DFT results

C [R-3m, no. 166], uniaxial strain ∥ [0001]: +3.6%, transverse dimensions constant by SCAN+rVV10 -> energy relative to the unstrained cell 1.067 meV/atom, uniaxial stress, positive in tension 1.193 GPa
zinc-blende CdS [F-43m, no. 216], +1.6% uniaxial strain parallel to [111] by r2SCAN -> energy relative to the unstrained cell 1.391 meV/atom, uniaxial stress, positive in tension 1.110 GPa
AgInGeSe4 [I-4, no. 82], uniaxial strain ∥ [001]: +1.5%, transverse dimensions constant by AM05 -> energy relative to the unstrained cell 0.724 meV/atom, uniaxial stress, positive in tension 0.613 GPa
CsRbLiInH6 [P3m1, no. 156], biaxial ε∥ = +0.8%, (0001) plane by PET-MAD-S 1.6 (machine-learned potential) -> energy relative to the unstrained cell 0.305 meV/atom, mean in-plane stress, positive in tension 0.344 GPa
argutite (GeO2), biaxial ε∥ = +2%, (110) plane by PET-OMAD-S (machine-learned potential) -> energy relative to the unstrained cell 14.09 meV/atom, mean in-plane stress, positive in tension 11.44 GPa
Sr2Sb2O2S3 [C2/m, no. 12], biaxial ε∥ = +1.2%, (001) plane by MACE-MPA-0 (machine-learned potential) -> energy relative to the unstrained cell 1.792 meV/atom, mean in-plane stress, positive in tension 1.053 GPa
ordered Ga0.5Al0.5N [P4/mmm, no. 123], under biaxial strain of +2% in the (100) plane, other dimensions fixed by PET-MAD-S 1.6 (machine-learned potential) -> energy relative to the unstrained cell 14.27 meV/atom, mean in-plane stress, positive in tension 12.49 GPa
B19 WIr, biaxial ε∥ = -2.25%, (010) plane by SevenNet-0 (machine-learned potential) -> energy relative to the unstrained cell 18.20 meV/atom, mean in-plane stress, positive in tension -7.541 GPa
SrIn2I4 [C2/m, no. 12], under biaxial strain of -2.4% in the (010) plane, other dimensions fixed by rVV10 -> energy relative to the unstrained cell 5.041 meV/atom, mean in-plane stress, positive in tension -0.867 GPa
orthorhombic SrCuO2, biaxial ε∥ = -2%, (010) plane by HSE06 -> energy relative to the unstrained cell 5.726 meV/atom, mean in-plane stress, positive in tension -3.345 GPa
rhombohedral MoS2, -2% uniaxial strain parallel to [1-100] by r²SCAN+D3(BJ) -> energy relative to the unstrained cell 4.997 meV/atom, uniaxial stress, positive in tension -4.520 GPa
SrHfV2O8 [C2/m, no. 12], -0.75% uniaxial strain parallel to [001] by PBEsol -> energy relative to the unstrained cell 0.224 meV/atom, uniaxial stress, positive in tension -0.626 GPa
NaCl-type BaO, biaxial ε∥ = +1%, (001) plane by PBEsol -> energy relative to the unstrained cell 1.754 meV/atom, mean in-plane stress, positive in tension 1.421 GPa
In3Al3NP5 [P3m1, no. 156], uniaxial strain ∥ [1-100]: +1.5%, transverse dimensions constant by r²SCAN+D4 -> energy relative to the unstrained cell 2.157 meV/atom, uniaxial stress, positive in tension 2.193 GPa
MgGaTlSe2Te2 [C2, no. 5], under +4.5% shear between [001] and [010] by r²SCAN+SOC -> energy relative to the unstrained cell 3.814 meV/atom, shear stress 0.880 GPa
Ni3C [R-3c, no. 167], -1% uniaxial strain parallel to [11-20] by MACE-MPA-0 (machine-learned potential) -> energy relative to the unstrained cell 0.591 meV/atom, uniaxial stress, positive in tension -1.927 GPa
SiCN2 [Pmn21, no. 31], biaxial ε∥ = +2%, (001) plane by optB88-vdW -> energy relative to the unstrained cell 10.37 meV/atom, mean in-plane stress, positive in tension 8.423 GPa
4H-SiC [P63mc], +3% shear strain between [0001] and [1-100] by r2SCAN -> energy relative to the unstrained cell 4.987 meV/atom, shear stress 5.150 GPa
CsRbBi2S4 [C2, no. 5], under +3.6% shear between [100] and [010] by r2SCAN -> energy relative to the unstrained cell 1.017 meV/atom, shear stress 0.250 GPa
scheelite SrWO4 [I41/a], +1.5% uniaxial strain along [110] by r2SCAN -> energy relative to the unstrained cell 1.010 meV/atom, uniaxial stress, positive in tension 1.453 GPa
ordered Hg0.8Zn0.2S [I-4m2, no. 119], uniaxial strain ∥ [100]: +1%, transverse dimensions constant by r2SCAN -> energy relative to the unstrained cell 0.688 meV/atom, uniaxial stress, positive in tension 0.892 GPa
In3Al2P3As2 [Imm2, no. 44], biaxial ε∥ = -1%, (001) plane by GFN1-xTB (tight binding) -> energy relative to the unstrained cell 1.024 meV/atom, mean in-plane stress, positive in tension -0.666 GPa
AgIn2PSe2 [I-4m2, no. 119], biaxial ε∥ = -0.5%, (001) plane by PBEsol -> energy relative to the unstrained cell 0.238 meV/atom, mean in-plane stress, positive in tension -0.287 GPa
CsNaSeF6 [P312, no. 149], biaxial ε∥ = -2%, (0001) plane by PBEsol -> energy relative to the unstrained cell 1.958 meV/atom, mean in-plane stress, positive in tension -0.787 GPa